formula  symmetry  system  theory  remark  result
hexafluoroacetylacetone (enol) adsorbed on bare α-quartz SiO2(0001), closed by siloxane bridges  -  molecularly adsorbed at 0.70 per nm²  ωB97M-V//r2SCAN+rVV10  not checked against measurements  adsorption energy (negative if bound) -0.60 eV
amorphous InGaZnO4 with a low mass density of 5.53 g cm⁻³  -  Ga atom (bonded to 4 O; 3.93 Å from the defect) at an O vacancy holding one H (charge -1; as H on metal; the missing O was bonded to 1 In, 1 Ga and 1 Zn; nearest metals Ga at 1.8 Å, Zn at 1.9 Å, In at 2.6 Å, Ga at 2.8 Å and Ga at 3.4 Å)  r2SCAN  such values missed their lab check; a learned potential made the glass; metals trap two of the electrons, and in HSE06 such forms are almost never as stable as charge +1  ⁷¹Ga quadrupole coupling constant (C_Q) 17.5 MHz; η (EFG) 0.25
monoclinic hafnium oxide  P2_1/c, monoclinic  missing O atom neighboring a substitutional N impurity at the O site, charge state +3, at the O site coordinated by 3 Hf at 2.04–2.14 Å  r2SCAN  -  net Bader charge of one oxygen atom located 3.5 Å from the centre of the defect -1.30 e; q_Bader(O) averaged over 2 atoms 3.7 Å from the defect center -1.32 e; net Bader charge of one oxygen atom located 3.9 Å from the centre of the defect -1.29 e; net Bader charge of one oxygen atom located 4.4 Å from the centre of the defect -1.33 e; net Bader charge of one oxygen atom located 4.5 Å from the centre of the defect -1.35 e; net Bader charge of one oxygen atom located 4.9 Å from the centre of the defect -1.32 e
Cp/Ru(10-11)  -  slab area 1.59 × 10⁻¹⁴ cm² per cell  RPBE//rev-vdW-DF2  not checked against measurements  average formation energy per adsorbate at a coverage of 0.6 nm⁻², relative to gas-phase CH4 and H2 5.30 eV; average formation energy per adsorbate at a coverage of 1.3 nm⁻², relative to gas-phase CH4 and H2 5.42 eV; average formation energy per adsorbate at a coverage of 1.9 nm⁻², relative to gas-phase CH4 and H2 5.54 eV; average formation energy per adsorbate at a coverage of 2.5 nm⁻², relative to gas-phase CH4 and H2 5.63 eV; average formation energy per adsorbate at a coverage of 3.2 nm⁻², relative to gas-phase CH4 and H2 5.91 eV; average formation energy per adsorbate at a coverage of 3.8 nm⁻², relative to gas-phase CH4 and H2 6.27 eV
NH-precovered Mo(110) (9.1 NH per nm²) with adsorbed Mo(CO)6  -  slab area 1.75 × 10⁻¹⁴ cm² per cell  rev-vdW-DF2  -  shortest Mo(adsorbate)–Mo(surface) bond length 2.91 Å; minimum bond length from adsorbed-species carbon to surface molybdenum 2.06 Å; minimum bond length from adsorbed-species oxygen to surface molybdenum 2.10 Å; largest Mo-C bond length inside the adsorbate 2.20 Å; largest C-O bond length inside the adsorbate 1.36 Å
otherwise H-covered Si(001)-2×1  -  reaction SiH3Cl(g) → SiH2Cl* + H* (dissociative adsorption) at the two atoms of one dimer (bare Si and bare Si), 2.36 nm² cell  transition-state theory on rev-vdW-DF2//r2SCAN+rVV10  r2SCAN+rVV10 missed its lab check on barriers  log10[k(800 °C)/s⁻¹], starting from the adsorbed state 11.6; log10[k(1000 °C)/s⁻¹], starting from the adsorbed state 11.7